Simulation summary

BaSrH3Br (space group C2/m, #12) by PET-OMat-S (machine-learned potential) → transverse speed of sound in a polycrystal 2.078 km/s, elastic Debye temperature 251.8 K
Zn6S5O (space group Pm, #6) by MACE-MPA-0 (machine-learned potential) → transverse speed of sound in a polycrystal 2.708 km/s, elastic Debye temperature 339.7 K